Calculated properties

compound; case; theory; remark; kinetic isotope effect on the forward rate, hydrogen over deuterium (at 125 °C); kinetic isotope effect on the forward rate, hydrogen over deuterium (at 400 °C)
an O vacancy near the interface of SiO2 on Si0.5Ge0.5(001) strained to Si; 0.9 Å into the Si0.5Ge0.5 from interface 1, total charge 0, reaction: Si-Si + H2O → Si-OH + H-Si; r²SCAN + harmonic transition-state theory; "one path at one site in one model; the bonds that change differ from those named; the reactants have a lower arrangement; only H's modes are counted, with one too many at the saddle; no tunnelling; not checked against measurements"; 1.6; 1.3